Computed values

With DFT (LDA), we obtain for a Co atom occupying a Ni lattice site in BaIrNiSi2 in I-4m2, No. 119 (substituted fraction x = 1/5) a DOS near E_F (about ±0.4 eV) of 0.529 states/eV per atom.